First-principles data

Within the study of adsorption in HSE06 (starting from r²SCAN's structures), a (101) slab of paramontroseite VO2 (Pnma) is found to have an OH adsorption energy (HSE06) of 0.25 eV.
The (010) surface of BiMg2O2(AsO4) (Cmcm) was studied in the study of adsorption in HSE06 (starting from r²SCAN's structures), where its OH adsorption energy (HSE06) equals 1.52 eV.
Within the study of adsorption in HSE06 (starting from r²SCAN's structures), a (210) slab of tetragonal SrZn11 (I4_1/amd) is found to have an OH adsorption energy (HSE06) of -0.91 eV, a Cl adsorption energy (HSE06) of -1.75 eV and a HSE06 adsorption energy of Cl relative to that of OH of -0.842 eV.
Within the study of adsorption in HSE06 (starting from r²SCAN's structures), a (010) slab of orthorhombic Ba2Ta2O7 (Cmcm) is found to have an OH adsorption energy (HSE06) of 2.49 eV.
A (01-12) slab of rhombohedral Cs2GeTe3O12 (R-3m) (slab: large) was studied in the study of adsorption in HSE06 (starting from r²SCAN's structures), where its OH adsorption energy (HSE06) equals 0.691 eV.
Within the study of adsorption in HSE06 (starting from r²SCAN's structures), a (010) slab of monoclinic ZnWO4 is found to have an OH adsorption energy (HSE06) of 2.48 eV.